We ran DFT-r2SCAN on an O atom (bonded to 3 In; 3.42 Å from the defect) at interstitial H (charge -1; as a hydroxyl; nearest metals In at 2.5 Å, In at 2.5 Å, In at 2.6 Å, Zn at 2.9 Å and Ga at 3.1 Å) in amorphous InGaZnO₄ (remark: such values missed their lab check; a learned potential made the glass; metals trap two of the electrons, and in HSE06 such forms are almost never as stable as charge +1; includes a lasting rearrangement of the glass) and found that its ¹⁷O quadrupole coupling constant (C_Q) is 5.15 MHz and its asymmetry η_Q of the quadrupole coupling tensor is 0.31.